DFT results

CaGeC₂O₆ (R3̄, no. 148) by HSE06 → onset energy of strong light absorption (abs. coeff. 10/μm) 4.967 eV, 589 nm reflectivity 9.150 %, RI at 589 nm 1.867, extinction coefficient at 589 nm 0.000, RI at 193 nm 2.107, extinction coefficient at 193 nm 0.458
MnFe₂MgN (P4/mmm, no. 123), +1% biaxial strain in the (001) plane by LDA (remark: doubtful) → magnetocrystalline anisotropy energy E_MCA (positive favors an easy axis) -0.060 meV atom⁻¹, magnetocrystalline anisotropy constant K (K > 0 for an easy axis) -0.934 MJ/m³, μ_orb of the most magnetic element 0.020 Bohr magnetons, E_strained − E_unstrained 3.099 meV atom⁻¹, mean in-plane normal stress in the tension-positive convention 4.322 GPa
Fe₂Pd₃Ni₃ (Pm, no. 6), +1.5% biaxial strain in the (001) plane by PBEsol → V/N 12.6 Å^3/atom
In₃N₂As (I4̄m2, no. 119) by PBEsol → single-crystal elastic constant C33 109.3 GPa, single-crystal elastic constant C44 35.62 GPa, Poisson's ratio (Voigt–Reuss–Hill average) 0.373, H_V (empirical estimate) 4.075 GPa, polycrystalline longitudinal sound velocity 4.531 km s⁻¹, transverse elastic wave velocity in the polycrystal 2.038 km s⁻¹
FeSi-type RuSi (P2₁3, no. 198) by PBEsol → V/N 12.9 Å^3/atom
C₃H₁₂AlN (R3m, no. 160) by r2SCAN+D3(BJ)-ATM (remark: doubtful) → harmonic mean of the directional hole effective masses 3.559 m_0
Pt₅NiGe₃ (Amm2, no. 38) by PBEsol → near-Fermi-level density of states (DOS, window half-width ≈ 0.2 eV) 0.271 states/eV per atom
SrMg2F6 (C2/m) by PBEsol (remark: doubtful) → harmonic mean of the directional hole effective masses 4.273 m_0